Within DFT (PBEsol), Al5InSb6 in P3m1 is found to have a formation energy of -0.1 eV atom⁻¹.
CaIn2SiGe in I4mm was studied in DFT (PBEsol), where its formation energy equals -0.1 eV atom⁻¹.
half-Heusler BiPtY was studied in DFT (PBE), where its formation energy equals -1.0 eV atom⁻¹.
Within WC, GeSeSnTe in P1 (remark: doubtful: it includes the strain energy of another functional's geometry) is found to have a formation energy of -0.2 eV atom⁻¹.
CGeHfW in R3m was studied in DFT (PBEsol), where its formation energy equals -0.4 eV atom⁻¹.
Within PBE+U, Ag4MnO6Se in C2/c is found to have a formation energy of -0.8 eV atom⁻¹.
LaO4Ta in P-4m2 was studied in DFT (PBEsol), where its formation energy equals -3.0 eV atom⁻¹.
NbRh3 in Pm-3m was studied in vdW-DF-cx, where its formation energy equals -0.5 eV atom⁻¹.
Within DFT (PBE), AgBS2 in I-42d is found to have a formation energy of -0.2 eV atom⁻¹.
SiV in Amm2 was studied in r2SCAN meta-GGA, where its formation energy equals -0.3 eV atom⁻¹.
AlO4Ta in I41md was studied in DFT-LDA (remark: doubtful: it includes the strain energy of another functional's geometry), where its formation energy equals -3.3 eV atom⁻¹.
When HgTe (F-43m) is measured, the formation enthalpy is -33.9 kJ/mol, or -0.176 eV/atom (298 K). wurtzite HgTe in P63mc (initialized in the wurtzite phase) was studied in MACE-MPA-0 (machine-learned potential), where its formation energy equals -0.2 eV atom⁻¹.
Si2TiZr in Pmm2 was studied in revPBE (remark: doubtful: it includes the strain energy of another functional's geometry), where its formation energy equals -0.5 eV atom⁻¹.
Within rev-vdW-DF2, BeP2Si in P-6m2 is found to have a formation energy of 0.4 eV atom⁻¹.
Within DFT (PBEsol), Pd5SiSn in R3m (remark: doubtful: it includes the strain energy of another functional's geometry) is found to have a formation energy of -0.3 eV atom⁻¹.
GaNaO2 in Pna21 was studied in DFT (PBE), where its formation energy equals -1.8 eV atom⁻¹.
Within DFT-LDA, MoSe6SnW in P3m1 (remark: doubtful: it includes the strain energy of another functional's geometry) is found to have a formation energy of -0.3 eV atom⁻¹.
Within PBE+D3(BJ), GaB4P5 in Cm is found to have a formation energy of -0.3 eV atom⁻¹.
Within DFT (PBE), Mo8Se3Te in P3m1 (remark: doubtful: it includes the strain energy of another functional's geometry) is found to have a formation energy of 0.3 eV atom⁻¹.
Within r2SCAN meta-GGA, Co3Fe3Mn2 in Pmm2 (remark: doubtful: it includes the strain energy of another functional's geometry) is found to have a formation energy of 0.4 eV atom⁻¹.
C8HfSi7 in Pm was studied in PET-OMAD-S+D3(BJ) (machine-learned potential), where its formation energy equals -0.2 eV atom⁻¹.
Within DFT (PBE), HgMgS2 in Cm is found to have a formation energy of -0.8 eV atom⁻¹.
Within PBE+U, CaCrO4Pr in Cmc21 is found to have a formation energy of -3.1 eV atom⁻¹.
Within DFT-LDA, Sr2RuPbO6 in P4/mmm (remark: doubtful: the run may have ended in a false, metastable or unconverged electronic or spin state) is found to have a formation energy of -2.0 eV atom⁻¹.